Formula & Case & Method & Result \\
\hline
[TiO(C$_{2}$H$_{4}$O$_{2}$)(H$_{2}$O)$_{4}$]²⁺(aq) & distorted octahedral, singlet, ligand bound by 1 carboxyl O, protonated at carboxyl O; ligand, in any protonation state: acetate & B3LYP-D4/C-PCM with no outer waters & r(Ti–O_carboxyl) 2.427 Å; Ti–O(oxido) bond length 1.612 Å; shortest Ti–O(water) distance 2.051 Å; longest Ti–O(aqua) distance 2.119 Å \\
[Ti(C$_{2}$H$_{5}$NO$_{2}$)(OH)$_{3}$(H$_{2}$O)$_{2}$]⁺ cation in water & distorted octahedral, singlet, ligand bound by 1 carboxyl O, protonated at amine N; ligand, in any protonation state: glycinate & B3LYP-D4/C-PCM with no outer waters & r(Ti–O_carboxyl) 2.006 Å; minimum Ti–OH bond distance 1.816 Å; length of the longest titanium–hydroxide bond 1.873 Å; shortest Ti–O(water) distance 2.211 Å; longest Ti–O(aqua) distance 2.297 Å \\
aqueous [Ti(C3H6NO3)(OH)3(H2O)] & distorted octahedral, singlet, ligand bound by 1 amine N and 1 carboxyl O, protonated at alcohol O; ligand, in any protonation state: L-serinate & B3LYP-D4/C-PCM with no outer waters & r(Ti–O_carboxyl) 2.023 Å; bond distance between the titanium centre and the ligand's amine N atom 2.256 Å; minimum Ti–OH bond distance 1.842 Å; length of the longest titanium–hydroxide bond 1.853 Å; length of the Ti–O(aqua) bond 2.251 Å \\